Formula, Symmetry, Functional, Result
BaSrGa2Al2, P4mm, LDA, DOS within ~0.4 eV of EF 0.389 states/eV per atom
TiMo2Al9, Fmmm, LDA, DOS within ~0.4 eV of EF 0.383 states/eV per atom
Au2Si3Sr2Zn3, C2, vdW-DF, DOS within ~0.4 eV of EF 0.372 states/eV per atom
Ga2SbSe3Te, Cm, r²SCAN, DOS within ~0.4 eV of EF 0.364 states/eV per atom; maximum zone-centre vibrational frequency of the computational cell 272.2 1/cm